First-principles data

According to one-shot HSE06 on r2SCAN+rVV10 orbitals and geometries, a free-standing (110) film of 6 cation layers cut from tetragonal (P42/nmc) HfO2 (indexed on a 3.6 × 3.6 × 5.2 Å cell, with 1 NH3 taken up on each face per 26 Å² cell) (remark: not checked against measurements; it may have no barrier to the lower form; the bare film was held to its symmetry; sensitive to the arrangement of H; only metastable) has an ionization energy shift with respect to the bare film (referenced to the bulk band edge, average of both faces) of -1.56 eV.

At the one-shot HSE06 on r2SCAN+rVV10 orbitals and geometries level, an isolated GeO$_{2}$(110) slab of 4 cation planes built from the α-PbO$_{2}$-like Pbcn phase (Miller indices referred to a 4.3 × 5.3 × 4.8 Å cell, 2 HF adsorbed per 33 Å² surface cell on each side) (remark: not checked against measurements; sensitive to the arrangement of H) shows an ionization energy shift with respect to the bare film (referenced to the bulk band edge, average of both faces) of 0.29 eV.

At the one-shot HSE06 on r2SCAN+rVV10 orbitals and geometries level, an unsupported 8-cation-layer (011) slab cleaved from ferroelectric o-ZrO$_{2}$ (Pca21) (polarization along c, H$_{2}$O adsorbed on both sides, 5 per side per 38 Å² surface cell) (remark: not checked against measurements; the bare film is only metastable; some molecules are loosely bound and turn easily; sensitive to the arrangement of H) shows an ionization energy shift with respect to the bare film (referenced to the bulk band edge, average of both faces) of 0.08 eV.